DFT results

Crystal, Space group, System, Theory, Remark, Result
CuVTeSe, Pmm2, -, GGA-PBEsol, -, calculated density 5.655 g/cm³; mean nearest-neighbour distance 2.429 Å; unit-cell parameter a 4.066 Å; lattice constant b 4.145 Å; c 5.593 Å; mean bond length between the Te site and its 4 nearest neighbours 2.587 Å
Zn3SeTe2, "P3m1, #156", -, SevenNet-0 (machine-learned potential), -, incompressibility 46 GPa
ordered Sn0.5Ge0.5Se, "R-3m, #166", -1% biaxial strain in the (0001) plane, PBEsol+SOC, -, strain-induced change in total energy 1.375 meV per atom; mean in-plane stress σ_∥ (positive = tensile) -0.935 GPa
tetragonal SnO, -, -, LDA, without LO-TO splitting, highest-frequency Γ mode without LO–TO splitting 473 cm-1
BaCa2Sn3O9, "P4/mmm, #123", -, MACE-MPA-0 (machine-learned potential), -, V/N 13.8 Å^3/atom
TaVO5, P2/m, at 10 GPa, GGA-PBEsol, -, hole effective mass (harmonic mean over directions) 1.766 m0
ordered Sc0.5Ga0.5N, "R-3m, #166", -0.5% biaxial strain in the (10-10) plane, GGA-PBE, -, ε(0) 51.6
TaNbMn2Ru4, R-3m, -3% biaxial strain in the (0001) plane, GGA-PBE, -, ε_zz (z normal to the (0001) plane) 2.604 %
TlGaPAs, Pmm2, -, LDA, without LO-TO splitting, highest-frequency Γ mode without LO–TO splitting 320 cm-1
RuCoAl2, P4/mmm, -, LDA, -, unit-cell parameter a 2.893 Å; c 5.753 Å; calculated density 7.381 g/cm³; mean nearest-neighbour distance 2.486 Å
Rb2MoO4, C2/m, +0.75% uniaxial strain along [100], GGA-PBEsol, -, theoretical E_g (direct) 4.545 eV
PdNi, "R-3m, #166", on the lattice of CoNi, GGA-PBEsol, -, mean nearest-neighbour distance 2.440 Å; mean bond length between the Pd site and its 12 nearest neighbours 2.447 Å